Within r2SCAN, a Si-site vacancy adjacent to a P dopant on a Si site in zinc-blende GeSi (ordered compound, not a random alloy, M_tot(q = +1) = 0 μB, M_tot(q = 0) = 1 μB) (remark: the same atoms are lower as another defect; the spin is unsure; such values missed their lab check) is found to have an energy released on relaxing charge state +1 from the equilibrium geometry of charge state 0 to its own of 0.05 eV, a Huang-Rhys parameter for charge state +1, from the relaxed geometry of charge state 0 of 5.0, an effective phonon frequency ħΩ for charge state +1 in the +1/0 configuration coordinate diagram of 11 meV, an energy released on relaxing charge state 0 from the equilibrium geometry of charge state +1 to its own of 0.06 eV, a Huang-Rhys parameter for charge state 0, from the relaxed geometry of charge state +1 of 5.8 and an effective phonon frequency ħΩ for charge state 0 in the +1/0 configuration coordinate diagram of 10 meV.

Within DD-RSH-CAM, a Cd dopant on a Ga site in gallium(III) antimonide (remark: an unsure finite-size correction; spin-orbit coupling matters here, and is left out; may be too deep; this method missed its lab check) is found to have a trap level Et − Ev (0/-) of 0.17 eV and a trap depth Ec − Et (0/-) of 0.85 eV.